{"compound": "palladium telluride (Pd3Te2)", "space_group": "Ibam", "system": "(0 1 0) surface, 21.9 Å thick film", "method": "HSE12", "work function φ [eV]": 4.9}
{"compound": "intermetallic RhAu3Cu4", "space_group": "C2/m", "system": "(1 0 0) surface, 6.0 Å thick film", "method": "r²SCAN", "work function φ [eV]": 5.0}
{"compound": "intermetallic Mg3La3Ir2Au", "space_group": "P-62m", "system": "(10-10) surface, 6.5 Å thick film", "method": "SOGGA", "work function φ [eV]": 2.7}
{"compound": "intermetallic Zr2ZnAl", "space_group": "I4/mmm", "system": "(1 0 0) surface, 8.6 Å thick film", "method": "GGA-PBEsol", "work function φ [eV]": 3.8}
{"compound": "intermetallic Ag3Al", "system": "(11-20)-oriented film, approx. thickness 9 Å, Mg instead of the outermost Ag", "method": "r²SCAN", "remark": "doubtful", "work function φ [eV]": 3.2}
{"compound": "MgLaPdAg", "space_group": "R3m", "system": "(11-20) surface, 4.6 Å film", "method": "HSE", "work function φ [eV]": 3.0}
{"compound": "RuIr", "space_group": "Pmma", "system": "(001) surface, 4.7 Å film", "method": "HISS", "work function φ [eV]": 5.5}
{"compound": "zirconium germanide (Zr2Ge)", "system": "(101)-oriented film, thickness ≈ 10 Å", "method": "r²SCAN", "work function φ [eV]": 3.4}
{"compound": "intermetallic GaAlBi2", "space_group": "R3m", "system": "(11-20) surface, 6.7 Å thick film", "method": "DFT-LDA", "work function φ [eV]": 4.5}
{"compound": "intermetallic Mg2La3Ag", "space_group": "P4/mmm", "system": "(1 0 1) surface, 11.0 Å thick film", "method": "DFT-LDA", "work function φ [eV]": 3.0}
{"compound": "intermetallic TiRh2Al", "space_group": "I4/mmm", "system": "(1 0 0) surface, 4.1 Å thick film", "method": "GGA-PBEsol", "work function φ [eV]": 4.5}
{"compound": "tantalum vanadium tungsten silicide (TaVWSi6)", "space_group": "Fmm2", "system": "(0 1 0) surface, 7.9 Å thick film", "method": "r²SCAN", "work function φ [eV]": 4.3}
{"compound": "Ag2 S6 Te1 V3", "space_group": "P-62m", "system": "(10-10) surface, 4.7 Å thick film", "method": "r²SCAN", "work function φ [eV]": 5.1}
{"compound": "intermetallic TaIr2Cu", "space_group": "I4/mmm", "system": "(1 0 0) surface, 7.9 Å thick film", "method": "rev-vdW-DF2", "work function φ [eV]": 5.1}
{"compound": "yttrium nickel boride (Y2Ni6B)", "system": "(111)-oriented film, film thickness ~9 Å, plane indexed on the ordered lattice, La replacing the outermost Y atoms", "method": "r²SCAN", "work function φ [eV]": 2.9}
{"compound": "cobalt platinum selenide (CoPtSe4)", "system": "Ga atom occupying a Co lattice site (GaCo) in a sheet, substitution level 1/6", "method": "BEEF-vdW", "work function φ [eV]": 5.8}